{"formula": "Si-Ge bond breaking by HF2⁻(aq) in SiGe modeled as a SiF3-Ge(SiH3)3 cluster", "case": "3 further explicit waters, etchant at 1 mol/L, associative path", "xc": "ωB97M-V/C-PCM//B3LYP-D4", "remark": "this method missed its lab check", "Gibbs energy of the first intermediate relative to the separated reactants (adduct, 25 °C) [kJ/mol]": -13.9, "Gibbs energy of the second transition state relative to the separated reactants (Si-F forms and H transfer, 25 °C) [kJ/mol]": 4.4, "Gibbs energy of the second intermediate relative to the separated reactants (adduct, 25 °C) [kJ/mol]": -8.1, "Gibbs energy of the third transition state relative to the separated reactants (Si-Ge breaks, 25 °C) [kJ/mol]": 8.2, "Gibbs energy of the third intermediate relative to the separated reactants (with the bond broken and a new group on the center, 25 °C) [kJ/mol]": -16.4, "Gibbs energy of the fourth transition state relative to the separated reactants (H transfer, 25 °C) [kJ/mol]": -16.1}